Calculated properties

At the binary-encounter-Bethe (BEB) theory on Hartree-Fock orbitals with an ωB97M-V threshold level, gaseous GeH3(SiMe3) (name: (trimethylsilyl)germane) (remark: not checked against measurements) shows a Maxwellian electron-impact ionization rate coefficient at T_e = 2 eV of 4e-16 m³/s, a Maxwellian electron-impact ionization rate coefficient at T_e = 3 eV of 3.4e-15 m³/s, a Maxwellian electron-impact ionization rate coefficient at T_e = 5 eV of 2.3e-14 m³/s and a Maxwellian electron-impact ionization rate coefficient at T_e = 10 eV of 1.2e-13 m³/s. According to binary-encounter-Bethe (BEB) theory on Hartree-Fock orbitals with an ωB97M-V threshold, gaseous HfCl3(dmp) (name: trichloro(3-dimethylaminopropyl)hafnium) (remark: not checked against measurements; Hartree-Fock's electronic state may differ from DFT's) has a Maxwellian electron-impact ionization rate coefficient at T_e = 2 eV of 4.7e-16 m³/s, a Maxwellian electron-impact ionization rate coefficient at T_e = 3 eV of 4.4e-15 m³/s, a Maxwellian electron-impact ionization rate coefficient at T_e = 5 eV of 3.2e-14 m³/s and a Maxwellian electron-impact ionization rate coefficient at T_e = 10 eV of 1.8e-13 m³/s. At the binary-encounter-Bethe (BEB) theory on Hartree-Fock orbitals with an ωB97M-V threshold level, gaseous IrO2F2 (name: difluorodioxoiridium) (remark: not checked against measurements; its ionization threshold is unsure; Hartree-Fock's electronic state may differ from DFT's) shows a Maxwellian electron-impact ionization rate coefficient at T_e = 2 eV of 3.4e-17 m³/s, a Maxwellian electron-impact ionization rate coefficient at T_e = 3 eV of 4.3e-16 m³/s, a Maxwellian electron-impact ionization rate coefficient at T_e = 5 eV of 4.4e-15 m³/s and a Maxwellian electron-impact ionization rate coefficient at T_e = 10 eV of 3.4e-14 m³/s. According to binary-encounter-Bethe (BEB) theory on Hartree-Fock orbitals with an ωB97M-V threshold, gaseous Ni(acac) (name: (acetylacetonato)nickel) (remark: not checked against measurements; Hartree-Fock's electronic state may differ from DFT's) has a Maxwellian electron-impact ionization rate coefficient at T_e = 2 eV of 6.7e-16 m³/s, a Maxwellian electron-impact ionization rate coefficient at T_e = 3 eV of 3.8e-15 m³/s, a Maxwellian electron-impact ionization rate coefficient at T_e = 5 eV of 2e-14 m³/s and a Maxwellian electron-impact ionization rate coefficient at T_e = 10 eV of 9.8e-14 m³/s. According to binary-encounter-Bethe (BEB) theory on Hartree-Fock orbitals with an ωB97M-V threshold, gaseous Al(O)Me (name: methyloxoaluminium) (remark: not checked against measurements) has a Maxwellian electron-impact ionization rate coefficient at T_e = 2 eV of 2.9e-16 m³/s, a Maxwellian electron-impact ionization rate coefficient at T_e = 3 eV of 2.1e-15 m³/s, a Maxwellian electron-impact ionization rate coefficient at T_e = 5 eV of 1.2e-14 m³/s and a Maxwellian electron-impact ionization rate coefficient at T_e = 10 eV of 5.8e-14 m³/s. At the binary-encounter-Bethe (BEB) theory on Hartree-Fock orbitals with an ωB97M-V threshold level, gaseous MoCp2(NH2)2 (name: diamidobis(cyclopentadienyl)molybdenum) (remark: not checked against measurements; Hartree-Fock's electronic state may differ from DFT's) shows a Maxwellian electron-impact ionization rate coefficient at T_e = 2 eV of 2.3e-15 m³/s, a Maxwellian electron-impact ionization rate coefficient at T_e = 3 eV of 1.2e-14 m³/s, a Maxwellian electron-impact ionization rate coefficient at T_e = 5 eV of 5.8e-14 m³/s and a Maxwellian electron-impact ionization rate coefficient at T_e = 10 eV of 2.5e-13 m³/s. At the binary-encounter-Bethe (BEB) theory on Hartree-Fock orbitals with an ωB97M-V threshold level, gaseous Si2H3 (name: disilenyl radical) (remark: not checked against measurements) shows a Maxwellian electron-impact ionization rate coefficient at T_e = 2 eV of 7.2e-16 m³/s, a Maxwellian electron-impact ionization rate coefficient at T_e = 3 eV of 4.4e-15 m³/s, a Maxwellian electron-impact ionization rate coefficient at T_e = 5 eV of 2.2e-14 m³/s and a Maxwellian electron-impact ionization rate coefficient at T_e = 10 eV of 8.6e-14 m³/s. At the binary-encounter-Bethe (BEB) theory on Hartree-Fock orbitals with an ωB97M-V threshold level, gaseous IrF3(NH2) (name: amidotrifluoroiridium) (remark: not checked against measurements; its ionization threshold is unsure; Hartree-Fock's electronic state may differ from DFT's) shows a Maxwellian electron-impact ionization rate coefficient at T_e = 2 eV of 5.9e-17 m³/s, a Maxwellian electron-impact ionization rate coefficient at T_e = 3 eV of 6.6e-16 m³/s, a Maxwellian electron-impact ionization rate coefficient at T_e = 5 eV of 6e-15 m³/s and a Maxwellian electron-impact ionization rate coefficient at T_e = 10 eV of 4.3e-14 m³/s. At the binary-encounter-Bethe (BEB) theory on Hartree-Fock orbitals with an ωB97M-V threshold level, gaseous Si(SiH3)F3 (name: trifluoro(silyl)silane) (remark: not checked against measurements) shows a Maxwellian electron-impact ionization rate coefficient at T_e = 2 eV of 6.7e-17 m³/s, a Maxwellian electron-impact ionization rate coefficient at T_e = 3 eV of 7.8e-16 m³/s, a Maxwellian electron-impact ionization rate coefficient at T_e = 5 eV of 6.9e-15 m³/s and a Maxwellian electron-impact ionization rate coefficient at T_e = 10 eV of 4.6e-14 m³/s. At the binary-encounter-Bethe (BEB) theory on Hartree-Fock orbitals with an ωB97M-V threshold level, gaseous SiMeBr2 (name: dibromo(methyl)silicon) (remark: not checked against measurements) shows a Maxwellian electron-impact ionization rate coefficient at T_e = 2 eV of 5e-16 m³/s, a Maxwellian electron-impact ionization rate coefficient at T_e = 3 eV of 3.7e-15 m³/s, a Maxwellian electron-impact ionization rate coefficient at T_e = 5 eV of 2.2e-14 m³/s and a Maxwellian electron-impact ionization rate coefficient at T_e = 10 eV of 1.1e-13 m³/s. According to binary-encounter-Bethe (BEB) theory on Hartree-Fock orbitals with an ωB97M-V threshold, gaseous Ti(NHMe)(OMe)3 (name: trimethoxo(methylamido)titanium) (remark: not checked against measurements; Hartree-Fock's electronic state may differ from DFT's) has a Maxwellian electron-impact ionization rate coefficient at T_e = 2 eV of 4.4e-16 m³/s, a Maxwellian electron-impact ionization rate coefficient at T_e = 3 eV of 3.4e-15 m³/s, a Maxwellian electron-impact ionization rate coefficient at T_e = 5 eV of 2.3e-14 m³/s and a Maxwellian electron-impact ionization rate coefficient at T_e = 10 eV of 1.3e-13 m³/s. According to binary-encounter-Bethe (BEB) theory on Hartree-Fock orbitals with an ωB97M-V threshold, gaseous ZrI4 (name: zirconium tetraiodide) (remark: not checked against measurements; Hartree-Fock's electronic state may differ from DFT's) has a Maxwellian electron-impact ionization rate coefficient at T_e = 2 eV of 1.2e-15 m³/s, a Maxwellian electron-impact ionization rate coefficient at T_e = 3 eV of 8.7e-15 m³/s, a Maxwellian electron-impact ionization rate coefficient at T_e = 5 eV of 5e-14 m³/s and a Maxwellian electron-impact ionization rate coefficient at T_e = 10 eV of 2.2e-13 m³/s. According to binary-encounter-Bethe (BEB) theory on Hartree-Fock orbitals with an ωB97M-V threshold, gaseous Al(SiH3)Cl2 (name: dichloro(silyl)aluminium) (remark: not checked against measurements) has a Maxwellian electron-impact ionization rate coefficient at T_e = 2 eV of 2.5e-16 m³/s, a Maxwellian electron-impact ionization rate coefficient at T_e = 3 eV of 2.4e-15 m³/s, a Maxwellian electron-impact ionization rate coefficient at T_e = 5 eV of 1.8e-14 m³/s and a Maxwellian electron-impact ionization rate coefficient at T_e = 10 eV of 9.5e-14 m³/s. According to binary-encounter-Bethe (BEB) theory on Hartree-Fock orbitals with an ωB97M-V threshold, gaseous OsBr2 (name: osmium dibromide) (remark: not checked against measurements; Hartree-Fock's electronic state may differ from DFT's) has a Maxwellian electron-impact ionization rate coefficient at T_e = 2 eV of 3.5e-16 m³/s, a Maxwellian electron-impact ionization rate coefficient at T_e = 3 eV of 3e-15 m³/s, a Maxwellian electron-impact ionization rate coefficient at T_e = 5 eV of 2e-14 m³/s and a Maxwellian electron-impact ionization rate coefficient at T_e = 10 eV of 9.6e-14 m³/s. At the binary-encounter-Bethe (BEB) theory on Hartree-Fock orbitals with an ωB97M-V threshold level, gaseous MoCl4(OMe) (name: tetrachloro(methoxo)molybdenum) (remark: not checked against measurements; its ionization threshold is unsure; Hartree-Fock's electronic state may differ from DFT's) shows a Maxwellian electron-impact ionization rate coefficient at T_e = 2 eV of 3.2e-16 m³/s, a Maxwellian electron-impact ionization rate coefficient at T_e = 3 eV of 3.1e-15 m³/s, a Maxwellian electron-impact ionization rate coefficient at T_e = 5 eV of 2.3e-14 m³/s and a Maxwellian electron-impact ionization rate coefficient at T_e = 10 eV of 1.3e-13 m³/s. At the binary-encounter-Bethe (BEB) theory on Hartree-Fock orbitals with an ωB97M-V threshold level, gaseous OsCl3 (name: osmium trichloride) (remark: not checked against measurements; Hartree-Fock's electronic state may differ from DFT's) shows a Maxwellian electron-impact ionization rate coefficient at T_e = 2 eV of 2.1e-16 m³/s, a Maxwellian electron-impact ionization rate coefficient at T_e = 3 eV of 2.1e-15 m³/s, a Maxwellian electron-impact ionization rate coefficient at T_e = 5 eV of 1.6e-14 m³/s and a Maxwellian electron-impact ionization rate coefficient at T_e = 10 eV of 8.9e-14 m³/s. According to binary-encounter-Bethe (BEB) theory on Hartree-Fock orbitals with an ωB97M-V threshold, gaseous BaCl2 (name: barium dichloride) (remark: not checked against measurements; too low, as an outer core shell is left out) has a Maxwellian electron-impact ionization rate coefficient at T_e = 2 eV of 6.1e-16 m³/s, a Maxwellian electron-impact ionization rate coefficient at T_e = 3 eV of 4.5e-15 m³/s, a Maxwellian electron-impact ionization rate coefficient at T_e = 5 eV of 2.5e-14 m³/s and a Maxwellian electron-impact ionization rate coefficient at T_e = 10 eV of 1.1e-13 m³/s. At the binary-encounter-Bethe (BEB) theory on Hartree-Fock orbitals with an ωB97M-V threshold level, gaseous Cr(CO)3 (name: tricarbonylchromium) (remark: not checked against measurements; Hartree-Fock's electronic state may differ from DFT's; a ground state's spin is unsure) shows a Maxwellian electron-impact ionization rate coefficient at T_e = 2 eV of 8e-16 m³/s, a Maxwellian electron-impact ionization rate coefficient at T_e = 3 eV of 3.6e-15 m³/s, a Maxwellian electron-impact ionization rate coefficient at T_e = 5 eV of 1.6e-14 m³/s and a Maxwellian electron-impact ionization rate coefficient at T_e = 10 eV of 7.2e-14 m³/s. At the binary-encounter-Bethe (BEB) theory on Hartree-Fock orbitals with an ωB97M-V threshold level, gaseous InH(OtBu) (name: (tert-butoxo)hydridoindium) (remark: not checked against measurements) shows a Maxwellian electron-impact ionization rate coefficient at T_e = 2 eV of 5.1e-16 m³/s, a Maxwellian electron-impact ionization rate coefficient at T_e = 3 eV of 3.5e-15 m³/s, a Maxwellian electron-impact ionization rate coefficient at T_e = 5 eV of 2.1e-14 m³/s and a Maxwellian electron-impact ionization rate coefficient at T_e = 10 eV of 1.1e-13 m³/s. According to binary-encounter-Bethe (BEB) theory on Hartree-Fock orbitals with an ωB97M-V threshold, gaseous CBrI (name: bromoiodomethylene) (remark: not checked against measurements) has a Maxwellian electron-impact ionization rate coefficient at T_e = 2 eV of 4.7e-16 m³/s, a Maxwellian electron-impact ionization rate coefficient at T_e = 3 eV of 3.5e-15 m³/s, a Maxwellian electron-impact ionization rate coefficient at T_e = 5 eV of 2e-14 m³/s and a Maxwellian electron-impact ionization rate coefficient at T_e = 10 eV of 9e-14 m³/s. At the binary-encounter-Bethe (BEB) theory on Hartree-Fock orbitals with an ωB97M-V threshold level, gaseous AlCl3(SMe2) (name: trichloro(dimethyl sulfide)aluminium) (remark: not checked against measurements) shows a Maxwellian electron-impact ionization rate coefficient at T_e = 2 eV of 3.2e-16 m³/s, a Maxwellian electron-impact ionization rate coefficient at T_e = 3 eV of 3.2e-15 m³/s, a Maxwellian electron-impact ionization rate coefficient at T_e = 5 eV of 2.4e-14 m³/s and a Maxwellian electron-impact ionization rate coefficient at T_e = 10 eV of 1.4e-13 m³/s. At the binary-encounter-Bethe (BEB) theory on Hartree-Fock orbitals with an ωB97M-V threshold level, gaseous PS (name: phosphorus monosulfide) (remark: not checked against measurements) shows a Maxwellian electron-impact ionization rate coefficient at T_e = 2 eV of 4.4e-16 m³/s, a Maxwellian electron-impact ionization rate coefficient at T_e = 3 eV of 2.7e-15 m³/s, a Maxwellian electron-impact ionization rate coefficient at T_e = 5 eV of 1.5e-14 m³/s and a Maxwellian electron-impact ionization rate coefficient at T_e = 10 eV of 6.3e-14 m³/s. According to binary-encounter-Bethe (BEB) theory on Hartree-Fock orbitals with an ωB97M-V threshold, gaseous Ir(O2CH)2 (name: bis(formato)iridium) (remark: not checked against measurements; Hartree-Fock's electronic state may differ from DFT's) has a Maxwellian electron-impact ionization rate coefficient at T_e = 2 eV of 2.3e-16 m³/s, a Maxwellian electron-impact ionization rate coefficient at T_e = 3 eV of 2e-15 m³/s, a Maxwellian electron-impact ionization rate coefficient at T_e = 5 eV of 1.4e-14 m³/s and a Maxwellian electron-impact ionization rate coefficient at T_e = 10 eV of 7.9e-14 m³/s. According to binary-encounter-Bethe (BEB) theory on Hartree-Fock orbitals with an ωB97M-V threshold, gaseous AlMe3(OH2) (name: aquatrimethylaluminium) (remark: not checked against measurements) has a Maxwellian electron-impact ionization rate coefficient at T_e = 2 eV of 4.2e-16 m³/s, a Maxwellian electron-impact ionization rate coefficient at T_e = 3 eV of 3.3e-15 m³/s, a Maxwellian electron-impact ionization rate coefficient at T_e = 5 eV of 2.1e-14 m³/s and a Maxwellian electron-impact ionization rate coefficient at T_e = 10 eV of 1.1e-13 m³/s.